First-principles data

[DD-RSH-CAM] ordered AlSb0.5As0.5 (P-4m2), F_i defect, alloy with an ordered atomic arrangement: distance from the F atom to its nearest neighbour, Al (charge +1) = 1.74 Å, distance from the F atom to its nearest neighbour, Al (charge 0) = 1.85 Å, distance from the F atom to its nearest neighbour, Al (charge -1) = 1.93 Å